Sc2InAlN4 in Pmmm, -1.5% biaxial strain in the (001) plane; PBEsol; reciprocal of the direction-averaged inverse hole effective mass 0.316 mₑ; E$_{strain}$ 7.400 meV/atom; half-trace of the in-plane stress tensor (compression negative) -7.160 GPa
Mg$_2$GeSiN$_4$ in Pc; LDA; reciprocal of the direction-averaged inverse hole effective mass 1.469 mₑ